{"compound": "Hf4Al2CN", "space_group": "P-3m1, no. 164", "method": "HISS+SOC", "theoretical bandgap [eV]": 0.00}
{"compound": "NaCuS", "space_group": "P63/mmc, no. 194", "method": "HSE06 hybrid DFT", "theoretical bandgap [eV]": 1.47}